Within r2SCAN+rVV10 shifted to the HSE06 gap, KGeAsSe3 [P21/m] is found to have an index of refraction at 35° to the a-axis for a wavelength of 589 nm of 3.22, a refractive index nb at 589 nm of 3.92 and a principal refractive index at 589 nm (axis inclined 55° to c) of 4.31.

MgBeTe2 [I-42d] was studied in r2SCAN+rVV10 shifted to the HSE06 gap, where its refractive index perpendicular to the c axis at 589 nm equals 2.60 and its refractive index nc at 589 nm equals 2.58.

AgRb2CsF4 [Cmcm] was studied in r2SCAN shifted to the HSE06 gap, where its refractive index at 589 nm for light polarized along a equals 1.52, its refractive index nb at 589 nm equals 1.52 and its refractive index nc at 589 nm equals 1.51.

Within r2SCAN shifted to the HSE06 gap, Sr3Sn2O7 [I4/mmm] is found to have a refractive index perpendicular to the c axis at 589 nm of 1.90 and a refractive index nc at 589 nm of 1.91.

Within r2SCAN+rVV10 shifted to the HSE06 gap, C15H15Cl2N3O4 [P-1] is found to have an index of refraction at 37° to the a-axis for a wavelength of 589 nm of 1.51, a refractive index at 589 nm in a direction 28° from the b axis of 1.87 and a principal refractive index at 589 nm (axis inclined 21° to c) of 1.88.

Within r2SCAN+U shifted to the HSE06 gap, K3UNb2O9 [P-3m1] is found to have a refractive index perpendicular to the c axis at 589 nm of 2.22 and a refractive index nc at 589 nm of 2.21.

Within r2SCAN shifted to the HSE06 gap, RuSnAcO6 [P-31c] is found to have a refractive index perpendicular to the c axis at 589 nm of 2.32 and a refractive index nc at 589 nm of 2.21.

CuK4Si2O7 [P-1] was studied in r2SCAN shifted to the HSE06 gap, where its principal refractive index at 589 nm (axis inclined 35° to c) equals 1.53, its index of refraction at 24° to the a-axis for a wavelength of 589 nm equals 1.55 and its refractive index at 589 nm in a direction 47° from the b axis equals 1.63.

Within r2SCAN+U shifted to the HSE06 gap, FeLiF6 [P4_2nm] is found to have a refractive index perpendicular to the c axis at 589 nm of 1.90 and a refractive index nc at 589 nm of 1.92.

beta-KSiH3 [Pnma] was studied in r2SCAN shifted to the HSE06 gap, where its refractive index at 589 nm for light polarized along a equals 2.01, its refractive index nb at 589 nm equals 2.14 and its refractive index nc at 589 nm equals 2.00.

UCs4Se5 [I4] was studied in r2SCAN+rVV10 shifted to the HSE06 gap, where its refractive index perpendicular to the c axis at 589 nm equals 2.77 and its refractive index nc at 589 nm equals 2.37.

Within r2SCAN shifted to the HSE06 gap, Ca3SeO6 [R-3] is found to have a refractive index perpendicular to the c axis at 589 nm of 1.83 and a refractive index nc at 589 nm of 1.81.

Within r2SCAN shifted to the HSE06 gap, V4SrNa2O12 [P4/nbm] is found to have a refractive index perpendicular to the c axis at 589 nm of 1.97 and a refractive index nc at 589 nm of 1.98.

CrP3O9 [Cc] was studied in r2SCAN+U shifted to the HSE06 gap, where its refractive index nb at 589 nm equals 1.64, its index of refraction at 54° to the a-axis for a wavelength of 589 nm equals 1.65 and its principal refractive index at 589 nm (axis inclined 18° to c) equals 1.67.

Within r2SCAN shifted to the HSE06 gap, Cs2Sb4O11 [C2/m] is found to have a principal refractive index at 589 nm (axis inclined 21° to c) of 1.82, a refractive index nb at 589 nm of 1.83 and an index of refraction at 27° to the a-axis for a wavelength of 589 nm of 1.84.

C7H7N3O [P2_1/c] was studied in r2SCAN+rVV10 shifted to the HSE06 gap, where its index of refraction at 21° to the a-axis for a wavelength of 589 nm equals 1.54, its principal refractive index at 589 nm (axis inclined 25° to c) equals 2.02 and its refractive index nb at 589 nm equals 2.02.

InGeTaO6 [P-31c] was studied in r2SCAN shifted to the HSE06 gap, where its refractive index perpendicular to the c axis at 589 nm equals 2.11 and its refractive index nc at 589 nm equals 2.00.

Within r2SCAN+U+rVV10 shifted to the HSE06 gap, In2MnNaCl5 [Cmc2_1] is found to have a refractive index at 589 nm for light polarized along a of 2.14, a refractive index nb at 589 nm of 2.11 and a refractive index nc at 589 nm of 2.09.

Ba2GeSe4 [P2_1/m] was studied in r2SCAN+rVV10 shifted to the HSE06 gap, where its refractive index (589 nm, nearly ⊥ bc plane) equals 2.50, its principal refractive index at 589 nm (axis inclined 3° to c) equals 2.56 and its refractive index nb at 589 nm equals 2.59.

C6H8Cl3NO [P2_1/c] was studied in r2SCAN+rVV10 shifted to the HSE06 gap, where its index of refraction at 7° to the a-axis for a wavelength of 589 nm equals 1.63, its refractive index nb at 589 nm equals 1.81 and its refractive index (589 nm, nearly ⊥ ab plane) equals 1.84.

Within r2SCAN+rVV10 shifted to the HSE06 gap, CuTlCsCl6 [C2] is found to have a principal refractive index at 589 nm (axis inclined 41° to c) of 1.70, an index of refraction at 48° to the a-axis for a wavelength of 589 nm of 1.81 and a refractive index nb at 589 nm of 1.82.

Within r2SCAN+rVV10 shifted to the HSE06 gap, Cd3Na2Br8 [C2/m] is found to have an index of refraction at 9° to the a-axis for a wavelength of 589 nm of 1.93, a refractive index (589 nm, nearly ⊥ ab plane) of 1.94 and a refractive index nb at 589 nm of 1.95.

YNaS2 [R-3m] was studied in r2SCAN shifted to the HSE06 gap, where its refractive index perpendicular to the c axis at 589 nm equals 2.33 and its refractive index nc at 589 nm equals 2.20.

C14H28N2O8 [P-1] was studied in r2SCAN+rVV10 shifted to the HSE06 gap, where its refractive index at 589 nm in a direction 35° from the b axis equals 1.52, its principal refractive index at 589 nm (axis inclined 37° to c) equals 1.59 and its index of refraction at 53° to the a-axis for a wavelength of 589 nm equals 1.68.

afwillite (Ca3Si2O6(OH)2·2H2O) was studied in r2SCAN shifted to the HSE06 gap, where its index of refraction at 26° to the a-axis for a wavelength of 589 nm equals 1.62, its refractive index nb at 589 nm equals 1.63 and its principal refractive index at 589 nm (axis inclined 11° to c) equals 1.64. Experiment gives Ca3Si2O6(OH)2·2H2O (Cc) a refractive index of 1.62 (afwillite, at 589 nm).

PdNiO3 [R-3] was studied in r2SCAN+U shifted to the HSE06 gap, where its refractive index perpendicular to the c axis at 589 nm equals 3.26 and its refractive index nc at 589 nm equals 3.28.

CeAg3Cs2F12 [C2] was studied in r2SCAN shifted to the HSE06 gap, where its n(589 nm, E ⊥ ab) equals 1.52, its refractive index at 589 nm for light polarized along a equals 1.98 and its refractive index nb at 589 nm equals 2.06.

Cs2PdI2Cl2 [Cmmm] was studied in r2SCAN+rVV10 shifted to the HSE06 gap, where its refractive index at 589 nm for light polarized along a equals 2.40, its refractive index nb at 589 nm equals 1.95 and its refractive index nc at 589 nm equals 1.74.

C10H6CoN6NaO8 [P-1] was studied in r2SCAN+rVV10 shifted to the HSE06 gap, where its refractive index at 589 nm in a direction 41° from the b axis equals 1.75, its index of refraction at 44° to the a-axis for a wavelength of 589 nm equals 1.93 and its principal refractive index at 589 nm (axis inclined 42° to c) equals 2.11.

Within r2SCAN shifted to the HSE06 gap, Sr3Mn2Cu2As4 [P-3m1] is found to have a refractive index perpendicular to the c axis at 589 nm of 4.02 and a refractive index nc at 589 nm of 3.87.

ScTbNa2Se4 [P2/m] was studied in r2SCAN shifted to the HSE06 gap, where its n(589 nm, E ⊥ ab) equals 2.45, its refractive index nb at 589 nm equals 2.70 and its refractive index at 589 nm for light polarized along a equals 2.71.

Within r2SCAN+rVV10 shifted to the HSE06 gap, C20H18N2O6 [P-1] is found to have an index of refraction at 16° to the a-axis for a wavelength of 589 nm of 1.10, a refractive index at 589 nm in a direction 25° from the b axis of 1.99 and a principal refractive index at 589 nm (axis inclined 38° to c) of 2.52.